First-principles data

tetragonal In₄ScY₃ (P4/mmm), (110) slab, 7.7 Å slab by HSE12s -> density of states within about 0.2 eV of the Fermi level 0.829 states/eV per atom
orthorhombic GaV₃C (Cmcm), (110) slab, 5.7 Å slab by HSE06 -> density of states within about 0.2 eV of the Fermi level 0.592 states/eV per atom
monoclinic TiHf₂SSe₅ (Cm) by r2SCAN+D3(BJ) -> lattice constant a 13.77 Å, lattice constant b 3.666 Å, lattice constant c 8.816 Å
orthorhombic MoWVGe₆ (Fmm2), (100) slab, 4.6 Å slab by PBEsol+DMFT -> largest lasting moment of a d shell in the paramagnet 0.288 μB, largest instantaneous moment of a d shell 1.923 μB, mass enhancement of the quasiparticles 1.135
cubic SnPdRhHf (F-43m), (110) slab, 9.2 Å slab by r2SCAN -> work function 4.20 eV
A15 Nb₃Te, substitutional bromine impurity at the tellurium site, 1 of 16 replaced by r2SCAN -> substitution energy 2.53 eV
tetragonal Hf₂Ge (I4/mcm), (100) slab, 13.1 Å slab by PBEsol -> work function 3.12 eV
orthorhombic Ti₂HfB₄ (Immm), substitutional niobium impurity at the titanium site, 1 of 10 replaced by optB88-vdW -> density of states within about 0.4 eV of the Fermi level 0.343 states/eV per atom
rhombohedral CsIF₆ (cesium hexafluoroiodate(V)) (R-3), substitutional sulfur impurity at the fluorine site, 1 of 18 replaced by B3PW91 -> calculated widest gap near the Fermi level 2.787 eV, calculated gap between filled and empty levels 2.020 eV, net spin moment of the cell 1 μB, largest spin moment on one atom 0.197 μB
trigonal Ag₂LaLiP₂ (P-3m1) by PBEsol -> shear modulus (Hill average) 37.65 GPa, Young's modulus (Hill average) 98.87 GPa, elastic constant C11 185.3 GPa, elastic constant C12 60.06 GPa, elastic constant C13 43.92 GPa, elastic constant C33 138.2 GPa
monoclinic Pb₃Sn₂Se₅S (C2/m) by r2SCAN -> mean distance from Sn to its 6 nearest neighbours 2.910 Å, mean distance from Pb to its 6 nearest neighbours 3.011 Å
tetragonal Fe₇Si (I4/mmm), (100) slab, 3.9 Å slab by HISS -> calculated band gap 0.00 eV
orthorhombic Al₅GaP₃Sb₃ (Pmm2), neutral antisite gallium on the phosphorus sublattice (site 2 of 2), supercell size: 24 atoms by r2SCAN -> mean outward shift of the defect site's first shell of neighbours 0.066 Å, largest shift of a host atom 0.127 Å
RbSnCl2I (P21/m), (001) surface, 8.2 Å film by PBEsol -> electron affinity 3.02 eV
rhombohedral Al4C3 (R-3m), V substituting for Al (4-fold site), 1 in 36 by TM -> calculated gap between filled and empty levels 0.000 eV
rhombohedral NiPd₂Co (R3m), (11-20) slab, 4.0 Å slab by r2SCAN -> net magnetic moment 0.91 μB/atom
monoclinic Sr₄PSbCl₂ (P2/m) by PBEsol -> bulk modulus 29 GPa
tetragonal PtSe (P4₂/m), neutral native platinum interstitial, Pt-rich case, periodic cell with 32 atoms by HSE06 (remark: doubtful: it includes the strain energy of another functional's geometry) -> formation energy 3.16 eV
tetragonal Al₄Fe₅W (P4/mmm) by PET-OMat-S (machine-learned potential) -> shear modulus (Hill average) 93.48 GPa, Young's modulus (Hill average) 239.1 GPa, elastic constant C11 258.6 GPa, elastic constant C12 136.3 GPa, elastic constant C13 141.7 GPa, elastic constant C33 265.7 GPa
monoclinic AuCaSrN (P2₁/m), substitutional barium impurity at the calcium site, 1 of 8 replaced by r2SCAN -> lattice constant a 3.696 Å, lattice constant b 5.032 Å, lattice constant c 9.699 Å, mean distance from the doped site to its 4 nearest neighbours 2.672 Å, change in volume per atom 2.085 %
trigonal HfLaSbO₆ (P312), (11-20) slab, 8.1 Å slab by HSE06 -> surface energy 1.33 J/m2
YCuSi (P-6m2), (11-20) surface, 4.1 Å film by HSE06 -> work function 3.45 eV
tetragonal Ga₄InAu₃Ca₂ (P-4m2) by r2SCAN -> lattice constant a 4.262 Å, lattice constant c 11.40 Å
tetragonal ordered Sn₀.₁₂₅Ge₀.₂₅Si₀.₆₂₅ (I-42m) by TASK -> mean electron effective mass 0.29 m_e